InAlPAs (0 1 0) (Cm, monoclinic) (4.1 Å film) was studied in PET-OMAD-S (machine-learned potential), where its surface energy γ equals 0.62 J m-2.
CsRbLa2O4 (11-20) (P-6m2, hexagonal) (5.6 Å film) was studied in DFT (LDA), where its electron affinity (EA) equals 1.38 eV.
LaPdGe2 (Cmcm, orthorhombic) was studied in PET-MAD-S 1.6 (machine-learned potential), where its formation energy equals -0.87 eV per atom.
The (110) surface of Nb5Pd4Au (P4/mmm) (3.9 Å film) was studied in DFT (r2SCAN), where its electron work function equals 4.14 eV.
CsCuS (1 0 0) (Cmcm, orthorhombic) (7.9 Å film) was studied in hybrid DFT (HSE06), where its calculated band gap E_g equals 1.29 eV.
Within DFT (r2SCAN), Hf5ZrRu6 (Cmmm, orthorhombic) is found to have a density of states within about 0.4 eV of the Fermi energy of 0.229 states/eV per atom.
Within hybrid DFT (HSE06), barium zinc oxysulfide (1 0 0) (Pca21, orthorhombic) (9.4 Å film) is found to have a mean nearest-neighbour (NN) spacing of 2.175 Å, a slab thickness between the outermost nuclei of 7.052 Å and a smallest interatomic separation of 1.875 Å.
GdRu2B2 (0 1 0) (Fddd, orthorhombic) (4.4 Å film) was studied in HSEsol, where its electron work function equals 4.06 eV.